HSE06+SOC run on SrAl2Ge2 (P-3m1), electrons finished: Seebeck coefficient α for a doping density of 1e+18/cm³ at 300 K = -77 μV/K, Seebeck coefficient α for a doping density of 1e+19/cm³ at 300 K = -87 μV/K, Seebeck coefficient α for a doping density of 1e+20/cm³ at 300 K = -94 μV/K, Seebeck coefficient α for a doping density of 1e+21/cm³ at 300 K = -30 μV/K
r2SCAN run on Ba₂MoO₅ (P1, No. 1) (remark: signs depend on the cell's orientation) finished: SHG tensor component d12 = -0.04 pm/V, SHG tensor component d32 = 0.02 pm/V, SHG tensor component d31 = 0.01 pm/V, SHG tensor component d16 = 0.01 pm/V
r²SCAN+rVV10 and PBEsol+U run on MgMnTe2 (P-4m2) finished: static dielectric constant ε0 = 8.3
r2SCAN run on Li₂PO₂N (Cmc2₁, No. 36) finished: gravimetric heat capacity at constant volume (298 K) = 1.02 J g⁻¹ K⁻¹
r²SCAN+rVV10 run on SrCr₄Se₈ (R3̄m, No. 166), 600 K (remark: metallic, and in good metals electrons carry most of the heat; the lattice part leaves out scattering by electrons, so may be too high) finished: lattice thermal conductivity κL of an individual 100 nm crystallite along the a axis = 1.4 W/(m K), phonon thermal conductivity in the b direction inside one 100 nm grain = 1.4 W/(m K), c-axis lattice thermal conductivity of a single 100 nm grain = 0.42 W/(m K)
r²SCAN+SOC run on BaI₂ (P6̄2m, No. 189), mobile holes (h⁺) finished: Seebeck coefficient α for a doping density of 1e+18/cm³ at 900 K = 731 μV/K, Seebeck coefficient α for a doping density of 1e+19/cm³ at 900 K = 532 μV/K, Seebeck coefficient α for a doping density of 1e+20/cm³ at 900 K = 335 μV/K, Seebeck coefficient α for a doping density of 1e+21/cm³ at 900 K = 142 μV/K
r²SCAN+U run on NaBaCe₂(CO₃)₄F (P6₃/mmc, No. 194) finished: gravimetric heat capacity at constant volume (298 K) = 0.496 J g⁻¹ K⁻¹
HSE06+SOC run on Cd(C₄H₃N₂Cl)₂(SCN)₂ (P1̄, No. 2), n-type carriers finished: Seebeck coefficient α for a doping density of 1e+18/cm³ at 900 K = -742 μV/K, Seebeck coefficient α for a doping density of 1e+19/cm³ at 900 K = -544 μV/K, Seebeck coefficient α for a doping density of 1e+20/cm³ at 900 K = -346 μV/K, Seebeck coefficient α for a doping density of 1e+21/cm³ at 900 K = -152 μV/K